Computed values

compound; symmetry; system; functional; remark; result
GdCoC; P42/mmc; Y substituting for Gd, 12.5% Y; r2SCAN; -; "DOS near EF (about ±0.4 eV) 0.477 states/eV per atom; degree of spin polarisation around EF -26.33 %; total magnetic moment per cell 57.56 μ_B; highest spin moment of any atom 6.960 μ_B"
NiCo₅S₈; F4̄3m, #216; copper-for-nickel substitution, 1 out of 4; BEEF-vdW; -; DOS near EF (about ±0.4 eV) 0.674 states/eV per atom
Cu₃AsS₄; P4̄3m, #215; -; mBEEF; doubtful: the average over energy may be far from the value at the Fermi level itself, and can even change the other way; DOS near EF (about ±0.4 eV) 0.364 states/eV per atom
CuAg₂Au₅; C2/m, #12; neutral copper self-interstitial, supercell size: 32 atoms; HSE06; -; DOS near EF (about ±0.4 eV) 0.245 states/eV per atom